Calculated properties

When the loss of one H atom from adsorbed CH3N(C)CH2C to the Ni(111) surface, leaving CH3N(C)CHC* and H* is calculated with harmonic transition-state theory on rev-vdW-DF2 (remark: this method missed its lab check on barriers), the log10 k_fwd (s⁻¹) at 200 °C is 4.1, the log10 k_fwd (s⁻¹) at 300 °C is 5.6, the log10 k_fwd (s⁻¹) at 400 °C is 6.7 and the log10 kb (s⁻¹ per site, unit coverages) at 300 °C is 4.3.
When the surface reaction CH3CO_ads → CH3_ads + CO_ads over Co(0001) is calculated with harmonic transition-state theory on RPBE//rev-vdW-DF2, the log10 k_fwd (s⁻¹) at 200 °C is 5.6, the log10 k_fwd (s⁻¹) at 300 °C is 7.1, the log10 k_fwd (s⁻¹) at 400 °C is 8.1 and the log10 kb (s⁻¹ per site, unit coverages) at 300 °C is 0.9.
When the loss of one F atom from adsorbed MoF2 to the Mo(110) surface, leaving MoF* and F*, at an oxygen precoverage of 6.2 atoms per nm² (1.12 nm² cell) is calculated with harmonic transition-state theory on rev-vdW-DF2 (remark: this method missed its lab check on clean surfaces' barriers; the layer rearranges into a higher form than its reference, and a lower one may exist), the log10 k_fwd (s⁻¹) at 200 °C is 7.9, the log10 k_fwd (s⁻¹) at 300 °C is 8.9, the log10 k_fwd (s⁻¹) at 400 °C is 9.5 and the log10 kb (s⁻¹ per site, unit coverages) at 300 °C is 8.8.
When WOCl4(a) + Si(a) → WOCl3(a) + SiCl(a) on tetragonal WSi2(112) (Si-terminated) is calculated with harmonic transition-state theory on RPBE//rev-vdW-DF2 (remark: the saddle has no imaginary mode on a rigid slab; the barrier may be far too high, as the path may not begin at the reactant's lowest pose), the log10 of the forward rate constant in s⁻¹ at 200 °C, per site at unit coverages is 5.7, the log10 of the forward rate constant in s⁻¹ at 300 °C, per site at unit coverages is 6.8 and the log10 of the forward rate constant in s⁻¹ at 400 °C, per site at unit coverages is 7.6.